DFT results

| Formula | Functional | Remark | log10 k_des (s⁻¹) at 200 °C | log10 k_des (s⁻¹) at 300 °C | log10 k_des (s⁻¹) at 400 °C |
|---|---|---|---|---|---|
| Al(CH3)2Cl/Mo(111) | detailed balance with unit sticking on r2SCAN+rVV10//rev-vdW-DF2 | the same calculation in rev-vdW-DF2 missed its lab check on binding energies | -21.2 | -14.3 | -9.4 |